formula	symmetry	case	functional	result
TiNb<sub>4</sub>Mo<sub>3</sub>	#229	-	r2SCAN	net spin moment 0.00 μB/atom
Ba6Ge5N2	Pmmn	neutral N vacancy, N-rich	r2SCAN	formation energy E<sub>f</sub> 1.51 eV
Ir7MoN16	P1	(001) surface	r2SCAN	γ<sub>surf</sub> 1.87 J/m²
InGe<sub>2</sub>SbTe<sub>5</sub>	#156	-	r2SCAN+rVV10	cell volume per atom 29.4 Å³/atom
ScMoO<sub>4</sub>	#60	-	r2SCAN0	calculated electronic band gap 2.58 eV
ZnSc<sub>6</sub>S<sub>4</sub>	#63	-	r2SCAN	ρ 3.71 g cm⁻³; energy above the convex hull of competing phases -9 meV atom⁻¹; cohesive energy (E<sub>coh</sub>) 5.04 eV per atom; DOS(E<sub>F</sub>) 0.59 per eV per atom
FeCo<sub>3</sub>Ge(001) surface	#63	-	r2SCAN	electron work function 4.69 eV
ThTa<sub>2</sub>O<sub>7</sub>	#12	-	DD-RSH-CAM with spin-orbit coupling	calculated electronic band gap 5.26 eV
Y<sub>5</sub>Sb<sub>4</sub>S	#12	-	r2SCAN	area-weighted mean surface energy from the Wulff construction 0.562 J/m²; Wulff shape flatness 1; degree of elongation of the equilibrium particle shape 1.05; sphericity of the Wulff shape 0.81; energy of formation for a particle 5 nanometres in size -1.403 eV per atom
Li<sub>5</sub>Sn<sub>2</sub>Bi	#164	-	r2SCAN+rVV10	formation enthalpy -0.41 eV per atom
SnTaO<sub>3</sub>	#5	Co in an interstitial position	the study of a defect (r2SCAN, against HSE06's band edges)	defect formation energy E<sub>f</sub> (E<sub>F</sub> at midgap, most favorable chemical potentials) -0.44 eV; formation energy of the interstitial with the Fermi level at midgap, referenced to the pure element -0.44 eV
ZrNb3C4	R-3m	-	r2SCAN+rVV10	formation enthalpy -0.77 eV per atom